Computed values

Q: What does ωB97M-V//r2SCAN+rVV10 give for the ligand transfer F* + BCl3 → Cl* + BFCl2, which hands Cl to a top Ga atom (originally bonded to 5 F; already with 1 Cl in place of as many F) on GaF3(01-12) at its fivefold site (cell area 2.01 nm²) (remark: r2SCAN+rVV10 missed its lab check on barriers; other bonds change too)?
A: The activation barrier (from an intermediate) is 0.35 eV, the transition-state energy (relative to the separated reactants) is -0.95 eV and the reverse barrier (from an intermediate) is 0.30 eV.

Task: estimate the HSE06-D3(BJ)//r2SCAN+rVV10 with a ωB97M-V cluster correction result for the reaction Si-H* + MgCp2 → Si-C5H5* + MgH(C5H5) (ligand's swap with surface hydrogen) on 2×1-reconstructed Si(100) surface with each dimer atom capped by a single hydrogen atom (simulation cell of area 1.18 nm²) (remark: not checked against measurements).
Answer: activation barrier (from the adsorbed state) 1.60 eV, transition-state energy (relative to the separated reactants) 1.02 eV, reverse barrier (from the adsorbed products) 0.36 eV and overall barrier (largest rise from any state to a later one, desorption included) 1.63 eV

Task: estimate the rev-vdW-DF2//r2SCAN+rVV10 result for the ligand transfer Cl* + Al(CH3)3 → CH3* + AlCl(CH3)2, which hands CH3 to a top Co atom (originally bonded to 5 Cl) on CoCl2(10-14) (1.49 nm² cell) (remark: r2SCAN+rVV10 missed its lab check on barriers; a higher saddle may lie on the way; a lower path may exist).
Answer: activation barrier (from the adsorbed state) 0.51 eV, transition-state energy (relative to the separated reactants) -0.34 eV and overall barrier (largest rise from any state to a later one, desorption included) 1.63 eV

Q: What does RPBE//r2SCAN+rVV10 give for the reaction O-H* + O-Si(SiCl3)Cl2* → (O)2Si(SiCl3)Cl* + HCl (later ligand exchange; following O-H* + Si2Cl6 → O-Si(SiCl3)Cl2* + HCl; the grafted Si is bonded to one O and two OH of the surface; SiCl3 = trichlorosilyl) on hydroxylated (0001) surface of α-Al2O3 with a bridging OH density of 15.3 nm⁻² (surface supercell of 1.37 nm²) (remark: r2SCAN+rVV10 missed its lab check on barriers; a lower path may exist; other bonds change too; the products lie above the transition state; the saddle covers only part of the step)?
A: The activation barrier (largest rise from a minimum to a saddle) is 0.37 eV.

Q: What does RPBE//r2SCAN+rVV10 give for the reaction Ga(CH3)2* → GaCH3* + CH3* (decomposition of an adsorbed fragment; the group's CH3 moves to a surface Ga atom that is bonded to its site, and its Ga atom bonds to a surface Ga atom that is bonded to its site) at two bonded surface atoms (Ga-CH3 and P-Ga(CH3)2) on otherwise clean GaP(110) (1.25 nm² cell) (remark: r2SCAN+rVV10 missed its lab check on barriers)?
A: The activation barrier is 0.48 eV and the reverse barrier is 0.34 eV.

Task: estimate the HSE06-D3(BJ)//r2SCAN+rVV10 result for the etch step (*O)3SiF + HF(g) + NH3(g) → (*O)2SiF2 + *OH + NH3(g) (HF breaking the Si-O back bond, with NH3 as the proton's relay) on hydroxylated α-cristobalite SiO2(101) with 4.9 single silanols per nm² (cell area 1.63 nm²) (remark: r2SCAN+rVV10 missed its lab check on barriers).
Answer: activation barrier (from the adsorbed state) 1.24 eV, transition-state energy (relative to the separated reactants) -0.35 eV and reverse barrier (from an intermediate) 0.34 eV

Task: estimate the rev-vdW-DF2//r2SCAN+rVV10 result for the ligand transfer Cl* + Si(CH3)3(NMe2) → NMe2* + SiCl(CH3)3, which hands NMe2 to a top Hf atom (originally bonded to 4 O and 3 Cl) on chlorinated monoclinic HfO2(-111), with 9.2 Cl per nm² (1.31 nm² cell) (remark: r2SCAN+rVV10 missed its lab check on barriers; a higher saddle may lie on the way; includes the strain of a crowded layer).
Answer: activation barrier (from the adsorbed state) 2.53 eV, transition-state energy (relative to the separated reactants) 2.08 eV and overall barrier (largest rise from any state to a later one, desorption included) 2.53 eV

Task: estimate the RPBE//r2SCAN+rVV10 result for the etch step SF6(g) → 3 F (each on 1 Ni) + SF3 (near the surface, with no covalent bond to it), where the SF3 is held as a cation (SF6 breaking its S-F bond) on Ni(111) at zero adsorbate coverage (cell area 0.83 nm²) (remark: not checked against measurements).
Answer: activation barrier (from the adsorbed state) 0.62 eV, transition-state energy (relative to the separated reactants) 0.82 eV, reverse barrier 1.95 eV and overall barrier (largest rise from any state to a later one) 0.82 eV

Q: What does r2SCAN+rVV10 give for the etch step (*N)SiF3 + HF(g) + H2O(g) → *NH + H2O(g) + SiF4(g) (HF breaking the last Si-N back bond, with H2O as the proton's relay; once the site has reacted with 2 HF; the site also has a dative bond) on NH2/NH-terminated β-Si3N4(0001) (6.0 and 6.0 nm⁻², respectively) (cell area 1.50 nm²) (remark: this method missed its lab check on barriers; the reference surface relaxed to a lower form)?
A: The activation barrier (from the adsorbed state) is 1.38 eV, the transition-state energy (relative to the separated reactants) is -0.19 eV, the reverse barrier (from the adsorbed products) is 1.87 eV and the overall barrier (largest rise from any state to a later one, desorption included) is 1.49 eV.

Q: What does r2SCAN+rVV10 give for the reaction F* + H* → HF(g) (recombinative desorption) at the two atoms of one dimer (Ge-F and Ge-H) on otherwise H-covered Ge(001) with a (2×1) reconstruction (surface supercell of 2.56 nm²) (remark: this method missed its lab check on barriers)?
A: The activation barrier is 1.78 eV and the reverse barrier (from the adsorbed products) is 0.28 eV.

Q: What does ωB97M-V//r2SCAN+rVV10 give for the reaction PH3(g) + CH3* → PH2* + CH4(g) (exchange with a surface group; the molecule's H atom bonds to the surface group's C atom, and the rest of the molecule stays on the surface) at a surface Ga atom on otherwise clean GaAs(111)A with the 2×2 reconstruction (neighbouring As site occupied by H, cell area 1.66 nm²) (remark: not checked against measurements)?
A: The activation barrier (from the adsorbed state) is 1.36 eV, the transition-state energy (relative to the separated reactants) is 0.76 eV and the reverse barrier (from the adsorbed products) is 1.67 eV.

Q: What does r2SCAN+rVV10 give for the reaction Ga(CH3)3(g) → Ga(CH3)2* + CH3* (dissociative adsorption; Ga(CH3)2 goes to the Bi atom and CH3 to the Ga atom) at two bonded surface atoms (bare Ga and bare Bi) on clean GaAs (110) facet (surface supercell of 1.35 nm²) (remark: this method missed its lab check on barriers; a barrierless path may exist)?
A: The activation barrier (from the adsorbed state) is 0.19 eV, the transition-state energy (relative to the separated reactants) is -0.41 eV, the reverse barrier is 0.70 eV and the overall barrier (largest rise from any state to a later one) is 0.19 eV.

Task: estimate the RPBE//r2SCAN+rVV10 result for the ligand transfer F* + TiBr4 → Br* + TiFBr3, which hands Br to a top Li atom (originally bonded to 5 F) on (100) facet of LiF (cell area 1.18 nm²) (remark: r2SCAN+rVV10 missed its lab check on barriers; a lower path may exist; the saddle covers only part of the step).
Answer: activation barrier (from the start of the path) 0.31 eV, transition-state energy (relative to the separated reactants) 0.60 eV and overall barrier (largest rise from any state to a later one, desorption included) 0.60 eV

Task: estimate the rev-vdW-DF2//r2SCAN+rVV10 result for the ligand transfer Cl* + CH3COOH → CH3COO* + HCl, which hands CH3COO to a top Ni atom (originally bonded to 5 Cl) on NiCl2(10-14) (1.44 nm² cell) (remark: r2SCAN+rVV10 missed its lab check on barriers).
Answer: activation barrier (from the adsorbed state) 1.19 eV, transition-state energy (relative to the separated reactants) 0.31 eV, reverse barrier (from the adsorbed products) 0.01 eV and overall barrier (largest rise from any state to a later one, desorption included) 1.24 eV

Q: What does ωB97M-V//r2SCAN+rVV10 give for the ligand transfer F* + AlCl(CH3)2 → CH3* + AlFCl(CH3), which hands CH3 to a top In atom (originally bonded to 3 O and 3 F) on In2O3(111) (bixbyite, Ia-3, fluorinated surface, 3.4 F/nm²) (cell area 1.78 nm²) (remark: r2SCAN+rVV10 missed its lab check on barriers; a higher saddle may lie on the way; the barrier may be largely the molecule's release from another site; the reagent may bind far more strongly at the surface's O)?
A: The activation barrier (from the adsorbed state) is 1.74 eV and the overall barrier (largest rise from any state to a later one, desorption included) is 3.02 eV.

Q: What does rev-vdW-DF2//r2SCAN+rVV10 give for the reaction CH3* + H* → CH4(g) (recombinative desorption) at two neighbouring top atoms (Ga-CH3 and Ga-H) on otherwise H-covered Al0.5Ga0.5N(0001) (H on three top atoms in four, 1.02 nm² cell) (remark: r2SCAN+rVV10 missed its lab check on barriers; one random arrangement of the alloy)?
A: The activation barrier is 2.22 eV and the reverse barrier (from the adsorbed products) is 0.46 eV.

Q: What does HSE06-D3(BJ)//r2SCAN+rVV10 give for the ligand transfer F* + Ga(NMe2)3 → NMe2* + GaF(NMe2)2, which hands NMe2 to a top Al atom (originally bonded to 4 F and 2 O) on amorphous AlOF (1.39 nm² cell) (remark: r2SCAN+rVV10 missed its lab check on barriers; a higher saddle may lie on the way; a lower path may exist; one site of one small amorphous model; the barrier may be largely the molecule's release from another site; the starting site has a lower form)?
A: The activation barrier (from the adsorbed state) is 3.35 eV, the transition-state energy (relative to the separated reactants) is 0.00 eV, the reverse barrier (from the adsorbed products) is 2.11 eV and the overall barrier (largest rise from any state to a later one, desorption included) is 3.35 eV.

Task: estimate the ωB97M-V//r2SCAN+rVV10 result for the reaction Cl* + H* → HCl(g) (recombinative desorption) at two bonded surface atoms (C-Cl and C-H) on diamond (110) (H-terminated apart from the reacting site) (surface supercell of 1.07 nm²) (remark: r2SCAN+rVV10 missed its lab check on barriers; a higher saddle may lie on the way; the saddle may be that of another motion).
Answer: activation barrier 2.58 eV, reverse barrier (from the adsorbed products) 0.07 eV and overall barrier (largest rise from any state to a later one, desorption included) 2.71 eV

Q: What does ωB97M-V//r2SCAN+rVV10 with a CCSD(T) cluster correction give for the reaction GeCl2(g) + Cl* → GeCl3* (insertion in a surface bond) at a surface Sn atom next to Ge on chlorine-covered germanium (001) 2×1 surface (surface supercell of 2.56 nm²) (remark: not checked against measurements)?
A: The activation barrier (from the adsorbed state) is 0.44 eV, the transition-state energy (relative to the separated reactants) is 0.05 eV, the reverse barrier is 0.85 eV and the overall barrier (largest rise from any state to a later one) is 0.44 eV.

Task: estimate the HSE06-D3(BJ)//r2SCAN+rVV10 result for the reaction AsH3(g) + Cl* → AsH2* + HCl(g) (exchange with a surface group; the molecule's H atom bonds to the surface group's Cl atom, and the rest of the molecule stays on the surface) at a surface In atom on otherwise adsorbate-free InSb(110) surface (neighbouring Sb site occupied by H, cell area 1.80 nm²) (remark: not checked against measurements; a higher saddle may lie on the way; the barrier may be largely the molecule's release from another site).
Answer: activation barrier (from the adsorbed state) 2.02 eV, transition-state energy (relative to the separated reactants) 1.16 eV and reverse barrier (from the adsorbed products) 1.02 eV

Q: What does rev-vdW-DF2//r2SCAN+rVV10 give for the ligand transfer F* + Sn(acac)2 → acac* + SnF(acac), which hands acac to a top Mg atom (originally bonded to 5 F) on (110) facet of MgF2 (cell area 1.58 nm²) (remark: r2SCAN+rVV10 missed its lab check on barriers; a lower path may exist; crowded by its periodic images; the saddle may be that of another motion)?
A: The activation barrier (from an intermediate) is 0.84 eV, the transition-state energy (relative to the separated reactants) is -0.57 eV and the reverse barrier (from an intermediate) is 0.37 eV.

Task: estimate the r2SCAN+rVV10 result for the etch step XeF2(g) → F (held as an anion, near the surface but with no covalent bond to it) + F (on 3 Mo) + Xe (near the surface, with no covalent bond to it) (XeF2 breaking its Xe-F bond) on monolayer MoS2, with one top S in 16 missing (1.40 nm² cell) (remark: not checked against measurements; no saddle was found).
Answer: activation barrier (from the start of the path) 0.00 eV

Task: estimate the HSE06-D3(BJ)//r2SCAN+rVV10 result for the reaction O-H* + SiCl4 → O-SiCl3* + HCl (first ligand exchange) on amorphous InGaZnO4 with 6.9 OH per nm² (1.16 nm² cell) (remark: r2SCAN+rVV10 missed its lab check on barriers; a higher saddle may lie on the way; one patch of a glass that a learned potential made).
Answer: activation barrier (from the adsorbed state) 0.80 eV, transition-state energy (relative to the separated reactants) -0.42 eV, reverse barrier (from the adsorbed products) 0.94 eV and overall barrier (largest rise from any state to a later one, desorption included) 0.80 eV

Q: What does rev-vdW-DF2//r2SCAN+rVV10 give for the reaction BCl* → B* + Cl* (decomposition of an adsorbed fragment; the group's Cl moves to a surface Ge atom that is bonded to its site) bridging neighbouring atoms of two dimers in one row (Si and Si) on otherwise clean Si0.5Ge0.5(001)-2×1, strained to the lattice of Si (−2.0%) (2.36 nm² cell) (remark: r2SCAN+rVV10 missed its lab check on barriers; a state with two lone dangling bonds may have a lower, spin-polarized form; one random arrangement of the alloy; the reference surface relaxed to a lower form)?
A: The activation barrier is 1.32 eV and the reverse barrier is 0.84 eV.

Q: What does HSE06-D3(BJ)//r2SCAN+rVV10 give for the etch step (*AsF)(*F)2InF → the surface without it + InF3(g) (InF3 leaving; once the site has reacted with 3 F2) on bare InAs(110) (1.57 nm² cell) (remark: not checked against measurements; it's only for a move to another site; the saddle covers only part of the step; the saddle may be that of another motion)?
A: The activation barrier is 0.39 eV, the reverse barrier (from the adsorbed products) is 0.39 eV and the overall barrier (largest rise from any state to a later one, desorption included) is 2.09 eV.

Q: What does rev-vdW-DF2//r2SCAN+rVV10 give for the reaction H2O → OH* + H* (dissociative adsorption) on Cu(110) surface, no adsorbates or surface termination groups (surface supercell of 1.08 nm²) (remark: r2SCAN+rVV10 missed its lab check on barriers)?
A: The activation barrier (from the adsorbed state) is 0.77 eV, the transition-state energy (relative to the separated reactants) is 0.31 eV and the reverse barrier is 0.79 eV.

Q: What does HSE06-D3(BJ)//r2SCAN+rVV10 give for the ligand transfer F* + AlCl3 → Cl* + AlFCl2, which hands Cl to a top Zn atom (originally bonded to 5 F) on (110) facet of ZnF2 (cell area 1.65 nm²) (remark: r2SCAN+rVV10 missed its lab check on barriers; no saddle was found)?
A: The activation barrier (from the adsorbed state) is 2.27 eV.

Task: estimate the ωB97M-V//r2SCAN+rVV10 with a CCSD(T) cluster correction result for the reaction H(g) + CH3* → CH4(g) (abstraction by a radical) at a surface C atom at a step's edge on 4H-SiC(0001) with bilayer-height steps and H termination away from the reaction site (neighbouring C site occupied by H, cell area 2.62 nm²) (remark: r2SCAN+rVV10 missed its lab check on barriers).
Answer: activation barrier (from the adsorbed state) 1.03 eV, transition-state energy (relative to the separated reactants) 1.11 eV, reverse barrier (from the adsorbed products) 2.53 eV and overall barrier (largest rise from any state to a later one, desorption included) 1.11 eV

Q: What does HSE06-D3(BJ)//r2SCAN+rVV10 give for the ligand transfer O* + PCl3 → O-PCl2* + Cl*, which hands Cl to a top Mg atom (originally bonded to 5 O) on adsorbate-free MgO(100) (cell area 1.41 nm²) (remark: not checked against measurements; a higher saddle may lie on the way; the saddle covers only a later part of the step; the saddle may be that of another motion)?
A: The activation barrier (from the adsorbed state) is 0.50 eV and the transition-state energy (relative to the separated reactants) is -1.39 eV.

Task: estimate the rev-vdW-DF2//r2SCAN+rVV10 result for the etch step CF3I(g) → CF2 (on 1 Al) + F (on 1 Al) + I (on 1 Al), where the CF2 is held only through its F, with no bond from its C to the surface (CF3I breaking its C-I bond) on adsorbate-free AlN(10-10) (in-plane cell area of 0.93 nm²) (remark: not checked against measurements).
Answer: activation barrier (from the adsorbed state) 0.94 eV and transition-state energy (relative to the separated reactants) -0.17 eV

Task: estimate the HSE06-D3(BJ)//r2SCAN+rVV10 result for the ligand transfer F* + SiBr4 → Br* + SiFBr3, which hands Br to a top In atom (originally bonded to 6 F) on (01-12) facet of InF3 (cell area 1.17 nm²) (remark: r2SCAN+rVV10 missed its lab check on barriers).
Answer: activation barrier (from the adsorbed state) 0.33 eV, transition-state energy (relative to the separated reactants) -0.23 eV and reverse barrier (from the adsorbed products) 1.13 eV

Q: What does r2SCAN+rVV10 give for the reaction CoCp(CO)2 → Co(C5H5)(CO)* + CO* (dissociative adsorption) on Ti(0001) surface, no adsorbates or surface termination groups (surface supercell of 1.19 nm²) (remark: this method missed its lab check on barriers; may bind too weakly, as it quenches the slab's magnetism in r2SCAN+rVV10; r2SCAN+rVV10's magnetism here may be an artefact)?
A: The activation barrier (from the adsorbed state) is 0.76 eV.